Compound & Space group & Theory & Result \\
\hline
UCs$_{2}$F$_{6}$ & P-3m1, #164 & r²SCAN+U & cell volume per atom 21.0 Å3/atom \\
NbHfSc$_{2}$N$_{4}$ & P2/m, #10 & r2SCAN & σ$_{abs}$/V for a small spherical nanoparticle in water at λ = 400–700 nm 43 μm²/μm³; σ$_{abs}$/V for a small spherical nanoparticle in water at λ = 700–1350 nm 4.1 μm²/μm³ \\